First-principles data

Within HSE06 at r2SCAN's lattice, interstitial N next to interstitial H (N(i)–H(i)) in 4H-silicon carbide (4H polytype, charge state +1, point group Cs) is found to have a bond length r(H–C) in the defect centre of 1.094 angstrom and a bond length r(N–C) in the defect centre of 1.345 angstrom.